Simulation summary

Within PBE, Ba2NbPbO6 (P4/mmm) is found to have a formation energy per atom of -2.3 eV/atom.
Within PBE, tetragonal SSn5Te4 (I4/mmm, no. 139) is found to have a formation energy per atom of -0.3 eV/atom.
Within LDA, zinc-blende ZnS (F-43m, no. 216) (remark: doubtful: it includes the strain energy of another functional's geometry) is found to have a formation energy per atom of -0.9 eV/atom. In experiments on ZnS (F-43m), the formation enthalpy is -49.2 kcal/mol (zinc blende, 298 K).
Cu3Zn (R-3m) was studied in LDA, where its formation energy per atom equals 0.0 eV/atom. In experiments on Cu3Zn (phase not stated), the formation enthalpy is -30.1 kJ/mol (298 K).
hexagonal C4SiTa6V (P-6m2, no. 187) was studied in LDA (remark: doubtful: it includes the strain energy of another functional's geometry), where its formation energy per atom equals -0.5 eV/atom.
Within SevenNet-0+D3(BJ) (machine-learned potential), rhombohedral GaIn2O6Sc (R-3, no. 148) (R-3 order with 0% unlike pairs) is found to have a formation energy per atom of -2.2 eV/atom.
Within PBEsol, Mg5Zn2O7 (R-3m) is found to have a formation energy per atom of -2.4 eV/atom.
SrBaHf2O6 (P4/mmm) was studied in MACE-MPA-0 (machine-learned potential), where its formation energy per atom equals -3.5 eV/atom.